First-principles data

| formula | case | functional | remark | intensity-weighted band centre (harmonic) [cm^-1] |
|---|---|---|---|---|
| amorphous SiO2 with 4.1 OH per nm² | band of the wag of CH2 bonded to C and N (mixed with the umbrella of CH3 bonded to C; 2 modes per cell) at the reacting site before the step (O)2Hf(NEtMe)2* + H2O → (O)2Hf(NEtMe)(OH)* + HNEtMe (earlier: Hf(NEtMe)4 binds at O-H and loses NEtMe as HNEtMe, then the grafted group loses NEtMe as HNEtMe to another O-H), 1.5 nm² cell | rev-vdW-DF2 | such values missed their lab check in r2SCAN+rVV10; one small patch, and a learned potential made the glass | 1333 |